Calculated properties

nitrided SiO₂ on the (11-20) face of 4H-SiC, O atom (bonded to 2 Si at 1.64 Å with an angle of 123°; 5.3 Å from the defect's centre; 3.8 Å into the amorphous SiO2 from the interface) at interstitial H (charge +1; at the interface) in a stack by r²SCAN ΔSCF on HSE06 geometries (remark: atoms' shifts narrowly missed their lab check; one small model of the interface) → ΔEB(O 1s) relative to the same atom in the defect-free system 0.36 eV
interstitial Cl near the interface of amorphous HfO2 on amorphous InGaZn4O7, 3.2 Å into the amorphous InGaZn4O7 from interface 2, bonded to 3 Hf + 1 In + 1 Zn at charge +3, bonded to 2 Zn at charge -1 by TASK (remark: one site in one model; a metastable level in HSE06; the glass itself may hold the carrier; the same calculation in HSE06 missed its lab check) → thermodynamic transition level ε(0/-1) relative to the valence band maximum of amorphous InGaZn₄O₇ 0.31 eV
clean Ru(10-10), ordered monolayer of the amine C12H27N (R-NH2 → RNH2*, R = dodecyl), 3.49 molecules per nm², 2 per cell by rev-vdW-DF2 (remark: not checked against measurements) → ΔE_rxn per molecule (vs uncoated surface + gas, negative if favourable) -2.25 eV, areal reaction energy ΔE/A (uncoated surface and gas as reference, ΔE < 0 favorable) -7.9 eV/nm², work function of the bare surface 5.04 eV
SiHCl₃* → SiHCl₂* + Cl* on tetragonal WSi₂(112), Si-terminated, 9.6 CO nm⁻² precoverage, 1.24 nm² cell by rev-vdW-DF2 (remark: the layer has a lower arrangement that the search missed; the surface itself rearranges; counts from the reactant's rearranged layer; the top may be too high, as its layer is in a higher form than the reactant's; the search may have missed a lower arrangement of the layer; may include a further rebuilding of the surface; the layer is metastable) → silicon-chlorine distance in the activated complex (bond being broken) 2.55 angstrom, TS imaginary mode frequency with a frozen slab (absolute value) 70 cm⁻¹, net Bader charge of the adsorbate at the transition state -0.54 e, ΔE_ZPE‡ for the forward reaction -0.05 eV